DFT results

low-density amorphous structure of InGaZnO<sub>4</sub> at 5.24 grams per cubic centimetre, Ga atom (neighbours O at 1.81, 1.82 and 1.85 Å; nearest metal Ga at 3.12 Å; 1.74 Å from the defect) with the most spin in its sphere at an O vacancy (charge +1; the missing O was bonded to 2 Ga and 2 Zn; nearest metals Ga at 1.7 Å, Ga at 1.9 Å, Zn at 2.5 Å, Zn at 3.3 Å and Zn at 3.7 Å)
functional: LAK on r2SCAN geometries
remark: not checked against measurements; a learned potential made the glass; the isotropic part lacks core polarization; this form is never the stable one in HSE06
isotropic ⁶⁹Ga hyperfine coupling: 1008 MHz
principal ⁶⁹Ga hyperfine value (smallest in size): 949 MHz
principal ⁶⁹Ga hyperfine value (middle in size): 952 MHz
principal ⁶⁹Ga hyperfine value (largest in size): 1122 MHz

amorphous-phase Ga<sub>2</sub>O<sub>3</sub>, Ga atom (neighbours O at 1.89, 1.89, 1.90, 1.95 and 2.14 Å; nearest metal Ga at 2.87 Å; 4.27 Å from the defect) at an O vacancy holding one H (charge 0; as H on metal; the missing O was bonded to 3 Ga; nearest metals Ga at 1.6 Å, Ga at 1.8 Å, Ga at 2.0 Å, Ga at 3.2 Å and Ga at 3.4 Å)
functional: HSE06 on r2SCAN geometries
remark: not checked against measurements; a learned potential made the glass; this method's Ga and In couplings were 30 to 70% too small in two measured radicals; the isotropic part lacks core polarization; this form is never the stable one in HSE06
isotropic ⁶⁹Ga hyperfine coupling: 72.9 MHz
principal ⁶⁹Ga hyperfine value (smallest in size): 70.1 MHz
principal ⁶⁹Ga hyperfine value (middle in size): 70.3 MHz
principal ⁶⁹Ga hyperfine value (largest in size): 78.3 MHz

In-Ga-Zn oxide (amorphous, 1:3:6 metal atomic ratio), Ga atom (neighbours O at 1.83, 1.90 and 1.90 Å; nearest metal Zn at 2.93 Å; 1.81 Å from the defect) with the most spin in its sphere at an O vacancy (charge +1; the missing O was bonded to 2 Ga and 1 Zn; nearest metals Ga at 1.8 Å, Zn at 2.2 Å, Ga at 2.3 Å, Zn at 3.1 Å and Ga at 3.1 Å)
functional: LAK on r2SCAN geometries
remark: not checked against measurements; a learned potential made the glass; it may ionize in a larger cell; the isotropic part lacks core polarization; this form is never the stable one in HSE06
isotropic ⁶⁹Ga hyperfine coupling: 2766 MHz
principal ⁶⁹Ga hyperfine value (smallest in size): 2694 MHz
principal ⁶⁹Ga hyperfine value (middle in size): 2695 MHz
principal ⁶⁹Ga hyperfine value (largest in size): 2909 MHz

In-Ga-Zn oxide (amorphous, 1:4:1 metal atomic ratio), Ga atom (neighbours O at 1.78, 1.82 and 1.83 Å; nearest metal Ga at 3.18 Å; 2.06 Å from the defect) at an O vacancy (charge +1; the missing O was bonded to 3 Ga; nearest metals Ga at 1.7 Å, Ga at 2.1 Å, Ga at 2.4 Å, Ga at 3.4 Å and In at 3.6 Å)
functional: HSE06 on r2SCAN geometries
remark: not checked against measurements; a learned potential made the glass; this method's Ga and In couplings were 30 to 70% too small in two measured radicals; the isotropic part lacks core polarization; this form is never the stable one in HSE06
isotropic ⁶⁹Ga hyperfine coupling: 814 MHz
principal ⁶⁹Ga hyperfine value (smallest in size): 773 MHz
principal ⁶⁹Ga hyperfine value (middle in size): 774 MHz
principal ⁶⁹Ga hyperfine value (largest in size): 894 MHz

In-Ga-Zn oxide (amorphous, 1:3:2 metal atomic ratio), Ga atom (neighbours O at 1.81, 1.83 and 1.84 Å; nearest metal Ga at 2.77 Å; 1.84 Å from the defect) with the most spin in its sphere at an O vacancy (charge +1; the missing O was bonded to 1 In and 2 Ga; nearest metals Ga at 1.8 Å, Ga at 1.8 Å, In at 2.5 Å, Ga at 3.0 Å and Zn at 3.2 Å)
functional: HSE06 on r2SCAN geometries
remark: not checked against measurements; a learned potential made the glass; this method's Ga and In couplings were 30 to 70% too small in two measured radicals; the isotropic part lacks core polarization; this form is never the stable one in HSE06
isotropic ⁶⁹Ga hyperfine coupling: 974 MHz
principal ⁶⁹Ga hyperfine value (smallest in size): 904 MHz
principal ⁶⁹Ga hyperfine value (middle in size): 911 MHz
principal ⁶⁹Ga hyperfine value (largest in size): 1107 MHz

amorphous Ga-Zn oxide (Ga:Zn = 2:1), Ga atom (neighbours O at 1.84, 1.85 and 1.97 Å; nearest metal Zn at 2.80 Å; 2.26 Å from the defect) with the most spin in its sphere at an O vacancy (charge +1; the missing O was bonded to 2 Ga and 2 Zn; nearest metals Ga at 2.2 Å, Ga at 2.3 Å, Zn at 2.4 Å, Zn at 2.6 Å and Ga at 3.5 Å)
functional: LAK on r2SCAN geometries
remark: not checked against measurements; a learned potential made the glass; the isotropic part lacks core polarization; this form is never the stable one in HSE06
isotropic ⁶⁹Ga hyperfine coupling: 2250 MHz
principal ⁶⁹Ga hyperfine value (smallest in size): 2176 MHz
principal ⁶⁹Ga hyperfine value (middle in size): 2180 MHz
principal ⁶⁹Ga hyperfine value (largest in size): 2395 MHz

amorphous oxide of In and Ga in the atomic ratio 1:5, metal with the most spin at interstitial H (charge 0; with a neutral H atom or a hole on O)
functional: DFT-r2SCAN
remark: not checked against measurements; a learned potential made the glass; this method's Ga and In couplings were 30 to 70% too small in two measured radicals; the isotropic part lacks core polarization; such forms are almost never the stable ones; most sites aren't minima in HSE06
isotropic ⁶⁹Ga hyperfine coupling (mean over 5 sites where that is Ga): -90.0 MHz
isotropic ⁶⁹Ga hyperfine coupling (lowest of 5 sites where that is Ga): -132 MHz
isotropic ⁶⁹Ga hyperfine coupling (highest of 5 sites where that is Ga): 17.0 MHz
scatter (1σ) of the isotropic ⁶⁹Ga hyperfine coupling (over 5 sites where that is Ga): 62.0 MHz

amorphous Ga-Zn oxide (Ga:Zn = 1:2), Ga atom (neighbours O at 1.87, 1.96, 2.00 and 2.21 Å; nearest metal Zn at 2.86 Å; 1.7 Å from the defect) with the most spin in its sphere at an O vacancy (charge +1; the missing O was bonded to 1 Ga and 2 Zn; nearest metals Ga at 1.7 Å, Zn at 1.9 Å, Zn at 2.3 Å, Ga at 3.0 Å and Ga at 3.5 Å)
functional: LAK on r2SCAN geometries
remark: not checked against measurements; a learned potential made the glass; the isotropic part lacks core polarization; this form is never the stable one in HSE06
isotropic ⁶⁹Ga hyperfine coupling: 2061 MHz
principal ⁶⁹Ga hyperfine value (smallest in size): 2003 MHz
principal ⁶⁹Ga hyperfine value (middle in size): 2008 MHz
principal ⁶⁹Ga hyperfine value (largest in size): 2174 MHz

amorphous oxide of Ga and Zn in the atomic ratio 5:1, Ga atom (neighbours O at 1.84, 1.85, 1.88 and 1.88 Å; nearest metal Ga at 2.97 Å; 4.73 Å from the defect) at an O vacancy (charge +1; the missing O was bonded to 2 Ga and 1 Zn; nearest metals Ga at 1.9 Å, Ga at 2.0 Å, Zn at 2.5 Å, Ga at 3.0 Å and Ga at 3.2 Å)
functional: DFT-r2SCAN
remark: not checked against measurements; a learned potential made the glass; this method's Ga and In couplings were 30 to 70% too small in two measured radicals; the isotropic part lacks core polarization; this form is never the stable one in HSE06
isotropic ⁶⁹Ga hyperfine coupling: 73.3 MHz
principal ⁶⁹Ga hyperfine value (smallest in size): 70.1 MHz
principal ⁶⁹Ga hyperfine value (middle in size): 70.8 MHz
principal ⁶⁹Ga hyperfine value (largest in size): 79.1 MHz

In-Ga-Zn oxide (amorphous, 2:3:1 metal atomic ratio), Ga atom (neighbours O at 1.84, 1.86 and 1.92 Å; nearest metal In at 2.90 Å; 1.9 Å from the defect) with the most spin in its sphere at an O vacancy holding one H (charge 0; as H on metal; the missing O was bonded to 1 In and 2 Ga; nearest metals In at 1.8 Å, Ga at 1.9 Å, Ga at 2.4 Å, Zn at 2.8 Å and In at 3.0 Å)
functional: LAK on r2SCAN geometries
remark: not checked against measurements; a learned potential made the glass; the isotropic part lacks core polarization; this form is never the stable one in HSE06
isotropic ⁶⁹Ga hyperfine coupling: 1734 MHz
principal ⁶⁹Ga hyperfine value (smallest in size): 1671 MHz
principal ⁶⁹Ga hyperfine value (middle in size): 1675 MHz
principal ⁶⁹Ga hyperfine value (largest in size): 1857 MHz

amorphous oxide of Ga and Zn in the atomic ratio 1:1, Ga atom (neighbours O at 1.82, 1.92 and 1.92 Å; nearest metal Zn at 3.06 Å; 1.77 Å from the defect) with the most spin in its sphere at an O vacancy (charge +1; the missing O was bonded to 2 Ga and 1 Zn; nearest metals Ga at 1.8 Å, Zn at 2.2 Å, Ga at 2.9 Å, Zn at 2.9 Å and Ga at 3.2 Å)
functional: HSE06 on r2SCAN geometries
remark: not checked against measurements; a learned potential made the glass; this method's Ga and In couplings were 30 to 70% too small in two measured radicals; the isotropic part lacks core polarization; this form is never the stable one in HSE06
isotropic ⁶⁹Ga hyperfine coupling: 2754 MHz
principal ⁶⁹Ga hyperfine value (smallest in size): 2675 MHz
principal ⁶⁹Ga hyperfine value (middle in size): 2675 MHz
principal ⁶⁹Ga hyperfine value (largest in size): 2912 MHz

amorphous oxide of In and Ga in the atomic ratio 1:2, Ga atom (neighbours O at 1.81, 1.85 and 1.89 Å; nearest metal Ga at 2.86 Å; 1.91 Å from the defect) with the most spin in its sphere at an O vacancy (charge +1; the missing O was bonded to 2 In and 1 Ga; nearest metals Ga at 1.9 Å, In at 2.1 Å, In at 2.7 Å, Ga at 3.5 Å and Ga at 3.5 Å)
functional: LAK on r2SCAN geometries
remark: not checked against measurements; a learned potential made the glass; the isotropic part lacks core polarization; this form is never the stable one in HSE06
isotropic ⁶⁹Ga hyperfine coupling: 1263 MHz
principal ⁶⁹Ga hyperfine value (smallest in size): 1200 MHz
principal ⁶⁹Ga hyperfine value (middle in size): 1201 MHz
principal ⁶⁹Ga hyperfine value (largest in size): 1388 MHz

amorphous In-Ga-Zn oxide (In:Ga:Zn = 1:2:1), Ga atom (neighbours O at 1.80, 1.86 and 1.92 Å; nearest metal Ga at 2.78 Å; 2.54 Å from the defect) with the most spin in its sphere at an O vacancy holding one H (charge 0; as H on metal; the missing O was bonded to 1 In, 1 Ga and 1 Zn; nearest metals In at 2.0 Å, Zn at 2.1 Å, Ga at 2.5 Å, Ga at 3.2 Å and Zn at 3.5 Å)
functional: LAK on r2SCAN geometries
remark: not checked against measurements; a learned potential made the glass; the isotropic part lacks core polarization; this form is never the stable one in HSE06
isotropic ⁶⁹Ga hyperfine coupling: 1381 MHz
principal ⁶⁹Ga hyperfine value (smallest in size): 1305 MHz
principal ⁶⁹Ga hyperfine value (middle in size): 1311 MHz
principal ⁶⁹Ga hyperfine value (largest in size): 1527 MHz

amorphous oxide of Ga and Zn in the atomic ratio 1:5, Ga atom (neighbours O at 1.85, 1.86 and 1.88 Å; nearest metal Zn at 2.89 Å; 1.75 Å from the defect) with the most spin in its sphere at an O vacancy holding one H (charge 0; as H on metal; the missing O was bonded to 1 Ga and 3 Zn; nearest metals Ga at 1.7 Å, Zn at 2.1 Å, Zn at 2.1 Å, Zn at 2.5 Å and Ga at 3.2 Å)
functional: HSE06 on r2SCAN geometries
remark: not checked against measurements; a learned potential made the glass; this method's Ga and In couplings were 30 to 70% too small in two measured radicals; the isotropic part lacks core polarization; this form is never the stable one in HSE06
isotropic ⁶⁹Ga hyperfine coupling: 2228 MHz
principal ⁶⁹Ga hyperfine value (smallest in size): 2150 MHz
principal ⁶⁹Ga hyperfine value (middle in size): 2153 MHz
principal ⁶⁹Ga hyperfine value (largest in size): 2382 MHz

amorphous oxide of In and Ga in the atomic ratio 2:1, Ga atom (neighbours O at 1.86, 1.86, 1.86 and 2.15 Å; nearest metal Ga at 2.88 Å; 1.82 Å from the defect) at an O vacancy (charge +1; the missing O was bonded to 2 In and 2 Ga; nearest metals Ga at 1.8 Å, Ga at 1.9 Å, In at 2.6 Å, In at 2.9 Å and Ga at 3.4 Å)
functional: DFT-r2SCAN
remark: not checked against measurements; a learned potential made the glass; this method's Ga and In couplings were 30 to 70% too small in two measured radicals; the isotropic part lacks core polarization; this form is never the stable one in HSE06
isotropic ⁶⁹Ga hyperfine coupling: 316 MHz
principal ⁶⁹Ga hyperfine value (smallest in size): 287 MHz
principal ⁶⁹Ga hyperfine value (middle in size): 290 MHz
principal ⁶⁹Ga hyperfine value (largest in size): 370 MHz